Calculated properties

1. trigonal CdZn$_{2}$Se$_{3}$ in P3m1, point defect Cl$_{Se}$ (next to 4 Zn), 1 out of 12: rev-vdW-DF2 calculated largest eigenvalue gap in the neighborhood of the Fermi level 0.457 eV, calculated ε(lowest unoccupied) − ε(highest occupied) 0.000 eV
2. monoclinic TeSe$_{5}$ in C2, point defect P$_{Te}$, +1.5% biaxial strain in the (010) plane (indexed on the ordered cell), 1 in 6: PBEsol lattice constant a 12.83 Å, lattice parameter b 3.964 Å, c-axis length 7.218 Å, average distance from the dopant site to its 2 nearest neighbors 2.387 Å, relative change in volume per atom -0.778 %
3. monoclinic Ca$_{2}$Ti$_{3}$O$_{8}$ in C2/m: r2SCAN (remark: doubtful: it includes the strain energy of another functional's geometry) heat of formation -3.42 eV atom⁻¹
4. tetragonal MnFe$_{2}$Co in P4mm, (110) facet, film thickness 8.0 Å: r2SCAN DOS near E$_{F}$ (about ±0.2 eV) 0.834 states/eV per atom, spin polarization around the Fermi energy -54.85 %, largest local magnetic moment (spin contribution) 3.715 Bohr magnetons
5. hexagonal InGaSSe in P6$_{3}$mc, 2D sheet, 2 ML: HSE06@PBE (remark: doubtful) conduction band minimum below the vacuum level 4.41 eV
6. hexagonal Y$_{2}$SSe$_{2}$ in P$\bar{6}$m2, (11$\bar{2}$0) facet, film thickness 6.6 Å: PBE conduction band minimum below the vacuum level 3.38 eV
7. orthorhombic InGa$_{2}$Al$_{2}$Sb$_{5}$ in Imm2: PET-OMAD-S+D3(BJ) (machine-learned potential) mean atomic volume 28.9 A^3/atom
8. YSc2InN4 in I-4m2, (100) surface, 6.9 Å film: PBE ionisation energy 3.44 eV